Simulation summary

formula & symmetry & case & theory & energy relative to the unstrained structure [meV atom⁻¹] & average in-plane stress (tensile positive) [GPa] \\
\hline
CdMgSTe & Pmm2 & -1.5% biaxial strain in the (100) plane & PET-OMAD-S+D3(BJ) (machine-learned potential) & 2.794 & -1.074 \\